{"formula": "the gas-phase ion-pair formation e⁻ + SiMeF3 → SiMeF2⁺ + F⁻ + e⁻", "xc": "r2SCAN-D4//ωB97X-D3(BJ)", "remark": "not checked against measurements", "thermochemical threshold E_th(0 K) [eV]": 11.38}
{"formula": "a-InGaZnO4 cooled at a rate of 3 × 10¹² K/s", "case": "Zn atom (neighbours O at 1.92, 2.13 and 2.14 Å; H at 1.64 Å; nearest metal In at 2.95 Å; 1.64 Å from the defect) at an O vacancy holding one H (charge +1; as H on metal; the missing O was bonded to 1 In, 1 Ga and 2 Zn; nearest metals Zn at 1.8 Å, In at 2.2 Å, Zn at 2.3 Å, Zn at 3.0 Å and Ga at 3.1 Å)", "xc": "r2SCAN meta-GGA", "remark": "not checked against measurements; a learned potential made the glass; without the cell's charged background, about 0.2 eV higher per unit of positive charge; with the core hole its sign may differ", "initial-state Zn 1s binding energy relative to the average for zinc in the defect-free film [eV]": 0.71, "Zn 1s binding energy shift in the initial-state approximation, relative to the same atom without the defect [eV]": 0.41}
{"formula": "amorphous SiO2 with 4.1 OH/nm²", "case": "reaction RuCpEt(CO)2 → Ru(C5H5)Et(CO)* + CO (RuCpEt(CO)2 = dicarbonyl(cyclopentadienyl)(ethyl)ruthenium) at a full inhibitor layer of (dimethylamino)trimethylsilane (bound by SiMe3(NMe2) + H* → SiC3H9* + C2H7N; 2.8 per nm²), 1.45 nm² slab cell, gas phase at 10 Pa", "xc": "transition-state theory on optB88-vdW//r2SCAN+rVV10", "remark": "not checked against measurements; from a constrained structure, not a true saddle; one patch of a glass that a learned potential made; the final products' energy is unknown; the slab has a lower form; with estimated vibrations", "base-10 logarithm of the per-site net rate in s⁻¹ at 150 °C, assuming no competing reactions": -47.5, "base-10 logarithm of the per-site net rate in s⁻¹ at 250 °C, assuming no competing reactions": -38.6, "base-10 logarithm of the per-site net rate in s⁻¹ at 350 °C, assuming no competing reactions": -32.5}
{"formula": "gaseous Ag(PF3)", "case": "name: (trifluorophosphine)silver", "xc": "ωB97M-V//ωB97X-D3(BJ)", "Ag 5s character of the excess-electron orbital in the relaxed anion [%]": 80, "P 3p character of the excess-electron orbital in the relaxed anion [%]": 10, "root-mean-square radius of the excess electron's orbital at the optimized anion geometry [Å]": 2.3}
{"formula": "thermal ALD Ru on Ru(0001), pulse sequence Ru(PF3)5 → O3 → H2", "case": "doses: 10 Pa for 2 s then 100 Pa for 10 s then 100 Pa for 10 s, with 5 s purges", "xc": "a mean-field microkinetic model on optB88-vdW//rev-vdW-DF2 (worse than guessing on published processes)", "remark": "this model missed its lab check; no growth of Ru; that may be false, as this functional puts deposition too far uphill", "net per-cycle Ru growth at 200 °C [atoms/nm²]": 0.00, "net per-cycle Ru growth at 300 °C [atoms/nm²]": 0.00}
{"formula": "gas-phase dissociative ionization e⁻ + WCp(CO)2 → WCp(CO)⁺ + CO + 2 e⁻", "xc": "ωB97M-V//ωB97X-D3(BJ)", "remark": "not checked against measurements; a ground state's spin is unsure", "thermochemical threshold E_th(0 K) [eV]": 8.84}
{"formula": "isolated neutral Cu–Ge atom pair", "case": "lowest electronic state found, relative to the separated-atom limit", "xc": "scalar-relativistic LDA", "remark": "not checked against measurements", "interaction energy at a separation of 1.2 Å [eV]": 33.55, "interaction energy at a separation of 1.3 Å [eV]": 19.83, "interaction energy at a separation of 1.4 Å [eV]": 11.10, "interaction energy at a separation of 1.5 Å [eV]": 5.533, "interaction energy at a separation of 1.6 Å [eV]": 1.994, "interaction energy at a separation of 1.8 Å [eV]": -1.619}
{"formula": "isolated neutral Ni–Os atom pair", "case": "lowest electronic state found, relative to the separated-atom limit", "xc": "scalar-relativistic r2SCAN", "remark": "not checked against measurements; lacks spin-orbit coupling, which matters here", "interaction energy at a separation of 1 Å [eV]": 140.5, "interaction energy at a separation of 1.1 Å [eV]": 83.51, "interaction energy at a separation of 1.2 Å [eV]": 49.50, "interaction energy at a separation of 1.3 Å [eV]": 29.05, "interaction energy at a separation of 1.4 Å [eV]": 16.68, "interaction energy at a separation of 1.5 Å [eV]": 8.775}
{"formula": "adsorbate-free cubic-phase TaN(100) with structural distortion", "case": "F atom (bonded to Ta of the surface; one of 2 alike) of reacted XeF2 (split into Xe (on Ta) and 2 × F (on Ta)), θ = 0.65 nm⁻²", "xc": "r2SCAN ΔSCF on r2SCAN+rVV10 geometries", "remark": "its lab check passed, but had no case like this; the thin slab distorts; the surface is metastable, as it has a lower form; the slab is probably too thin, so it may be 0.4 eV off; other products may be lower", "BE(F 1s) relative to the Fermi edge with single-line experimental calibration [eV]": 684.33}
{"formula": "beta-Ga2O3", "case": "O vacancy, 1×10²⁰ cm⁻³ defects of charge +2 on threefold O sites shared by two Ga-centered tetrahedra, ignoring phonon scattering by free carriers, a axis longest and b shortest", "xc": "r2SCAN + T-matrix and Boltzmann transport", "remark": "this method missed its lab check on dopants that give free carriers; the defect's scattering is probably a little low; a lower structure may have been missed; this charge state may not be the stable one", "a-axis phonon thermal conductivity at 300 K [W/m·K]": 11.0, "lattice thermal conductivity along the b axis at 300 K [W/m·K]": 16.3, "lattice thermal conductivity perpendicular to the ab plane at 300 K [W/m·K]": 14.0}
{"formula": "LaIr5", "sg": "P6/mmm", "case": "crystal structure from r2SCAN", "xc": "r2SCAN meta-GGA", "areal ballistic conductance for transport normal to the (0001) plane [×10¹⁵ S/m²]": 1.13, "areal ballistic conductance for transport normal to the (10-10) plane [×10¹⁵ S/m²]": 0.823, "areal ballistic conductance for transport normal to the (11-20) plane [×10¹⁵ S/m²]": 0.845, "areal ballistic conductance for transport normal to the (10-11) plane [×10¹⁵ S/m²]": 1.07}
{"formula": "Cu", "sg": "Fm-3m", "case": "Rh-C pair (Rh on Cu's site and interstitial C), 108-site supercell", "xc": "r2SCAN meta-GGA", "Rh–C separation in the most stable configuration found [Å]": 1.87}